A surface Co atom (bonded to 9 Co, and to 2 Si of the adsorbate; 0.1 Å above the adsorbate-free surface's top heavy atom) beside reacted Si2H6 (split into H4Si2 (on Co) and 2 × H (on Co)) on bare Co(0001) (coverage 1.19 per nm²) was studied in r2SCAN ΔSCF on r2SCAN+rVV10 geometries (remark: its lab check passed, but had no case like this; its calibration, in a metal, may not carry over; other products may be lower; about the mean of a spin-split line), where its BE(Co 2p3/2) relative to the Fermi edge with single-line experimental calibration equals 778.48 eV.